Si(001)-(2×1) surface terminated with hydrogen except at the reaction site, band of the umbrella of SiH3 bonded to Ge (2 modes per cell) at the reacting site after the step Si2H6(g) → SiH3* + SiH3* (at the two atoms of one dimer (bare Ge and bare Ge)), 2.4 nm² cell by PBEsol (remark: not checked against measurements; the product may have lower forms; rough, from few k-points) → infrared intensity (per cell, summed over both in-plane directions) 290 km/mol
OH-covered monoclinic HfO2(-111) (2.3 terminal OH nm⁻², 2.3 bridging OH nm⁻²), band of the symmetric C-H stretch of CH3 bonded to Si (the lower in wavenumber of 2 such; one mode per cell) at the reacting site after the step O-H* + SiMe2(NMe2)2 → O-SiMe2(NMe2)* + HNMe2, 1.3 nm² cell by PBEsol (remark: not checked against measurements; the product may have lower forms) → infrared intensity (per cell, field normal to the surface) 0.3 km/mol
hydroxyl-terminated α-Al2O3(0001) (15.3 μ-OH/nm²), band of the rock of CH3 bonded to C (the lower in wavenumber of 2 such; 2 modes per cell) at the reacting site after the step O-H* + Hf(MeCp)2Me(OMe) → O-Hf(MeCp)2(OMe)* + CH4, 1.4 nm² cell by PBEsol (remark: not checked against measurements; the product may have lower forms) → infrared intensity (per cell, field normal to the surface) 0.0 km/mol
bare AlN(10-10), band of the antisymmetric Al-N stretch of N bonded to two Al and Mo (mixed with the skeletal bend at Mo bonded to Cl, N and two O; one mode per cell) at the reacting site after the step MoO2Cl2 → MoO2Cl* + Cl*, 0.9 nm² cell by r2SCAN+rVV10 (remark: not checked against measurements; the product may have lower forms) → infrared intensity (per cell, field normal to the surface) 0.0 km/mol